ωB97M-V/SMD//B3LYP-D4 gives the aqueous cleavage of the Ge-O bond of Ge(OH)3-OGe(OH)3 (a cluster model of GeO2) by HF (2 further explicit waters, etchant at 1 mol/L, associative path) (remark: this method missed its lab check) an electronic energy change on forming the reactant complex from the isolated reactants of -53.9 kJ/mol, a relative electronic energy of TS1 (Ge–F formation and H transfer, separated reactants set to zero) of -31.8 kJ/mol, an electronic energy of adduct IM1 with respect to the separated reactants of -54.1 kJ/mol, an electronic energy change from the isolated reactants to transition state 2 (hydrogen transfer) of -48.7 kJ/mol, an Eel(INT2, adduct) − Eel(separated reactants) of -60.1 kJ/mol and an Eel(product complex) − Eel(separated reactants) of -57.5 kJ/mol.
ωB97M-V/SMD//B3LYP-D4 gives Si-Ge bond oxidation by H2O2 + HF in water (SiGe, cluster model SiH3-GeH3) (3 further explicit waters, etchant at 1 mol/L, its parts already together, multistep oxidation) (remark: this method missed its lab check) an electronic energy change on forming the reactant complex from the isolated reactants of -14.8 kJ/mol, a relative electronic energy of TS1 (Si–O formation and 4 H transfers, separated reactants taken as zero) of 68.0 kJ/mol, a relative electronic energy of the adduct intermediate (separated reactants set to zero) of 64.5 kJ/mol, an electronic energy of the second transition state relative to the separated reactants (Ge-O forms, Si-Ge breaks, O-O breaks and 2 H transfers) of 86.8 kJ/mol and an Eel(product complex) − Eel(separated reactants) of -459.3 kJ/mol.
ωB97M-V/SMD//B3LYP-D4 predicts that the aqueous cleavage of the Si-O bond of Si-OH at a corner of the cage Si4O6, whose other corners bear H (a cluster model of SiO2) by HF (3 further explicit waters, etchant at 1 mol/L, associative path) (remark: this method missed its lab check) has an electronic energy change on forming the reactant complex from the isolated reactants of -34.5 kJ/mol and a TS3 electronic energy (Si-O bond breaks, vs. free reactants) of -24.2 kJ/mol.
ωB97M-V/SMD//B3LYP-D4 gives the aqueous cleavage of the Ge-O bond of Ge(OH)3-OSiH3 (a cluster model of SiGe's oxide) by acid hydrolysis with H3O⁺ (6 further explicit waters, etchant at 1 mol/L, associative path) (remark: this method missed its lab check; probably too high, as the hydronium must stay beside the bond) an electronic energy change on forming the reactant complex from the isolated reactants of -57.6 kJ/mol, an Eel(TS1, Ge-O formation) − Eel(separated reactants) of -35.1 kJ/mol, an electronic energy of adduct IM1 with respect to the separated reactants of -45.5 kJ/mol, an electronic energy change from the isolated reactants to transition state 2 (2 transfers of hydrogen) of -25.3 kJ/mol, an Eel(INT2, adduct) − Eel(separated reactants) of -30.2 kJ/mol and an electronic energy of the third transition state relative to the separated reactants, Ge-O breaks and 2 H transfers of -17.7 kJ/mol.